Computed values

Compound & Case & Theory & Remark & Result \\
\hline
Si-N bond cleavage in Si(NH2)F2-NHSiH3 (silicon nitride cluster model) by HO2⁻ in water, O-O bond of HO2⁻ retained & associative pathway, 3 additional explicit waters, etchant concentration 1 mol/L & LC-ωPBE-D3(BJ)/SMD//B3LYP-D4 & this method missed its lab check & Gibbs energy of the third intermediate relative to the separated reactants (adduct, 25 °C) -43.3 kJ/mol; Gibbs energy of the fourth transition state relative to the separated reactants (H transfer, 25 °C) -27.1 kJ/mol; Gibbs energy of the fourth intermediate relative to the separated reactants (adduct, 25 °C) -35.1 kJ/mol; Gibbs energy of the fifth transition state relative to the separated reactants (Si-N breaks, 25 °C) -5.6 kJ/mol; Gibbs energy of the product complex relative to the separated reactants (25 °C) -45.5 kJ/mol \\
neutral hydrolysis in water of the Ge–O bond in the Ge silicate cluster model GeF3–OSi(OH)3 & +3 explicit H2O, pure H2O, associative & ωB97M-V/C-PCM//B3LYP-D4 & this method missed its lab check & Gibbs energy of the third intermediate relative to the separated reactants (adduct, 25 °C) -32.6 kJ/mol; Gibbs energy of the fourth intermediate relative to the separated reactants (adduct, 25 °C) -11.6 kJ/mol; Gibbs energy of the fifth transition state relative to the separated reactants (Ge-O breaks and H transfer, 25 °C) 1.1 kJ/mol; Gibbs energy of the product complex relative to the separated reactants (25 °C) -31.7 kJ/mol \\